Calculated properties

Compound  System  Method  Remark  log₁₀(r(TiN(100))/r(SiO2)), T = 150 °C
clean TiN(100) vs. a-SiO2 with 4.1 OH/nm²  initial uptake of tricarbonyl(trimethylenemethane)ruthenium after the inhibitor hexafluoroacetylacetone (enol) (100 Pa; a full layer wherever it stays), at 10 Pa precursor  transition-state theory on rev-vdW-DF2//r²SCAN+rVV10 (no better than guessing on published processes)  this method missed its lab check on sticking probabilities; first steps on ideal surfaces, not a film's selectivity; one patch of a glass that a learned potential made; the reference surface relaxed to a lower form; the slab has a lower form; this approach missed its lab check on selectivity; uptake on TiN(100) may be too low  -42.6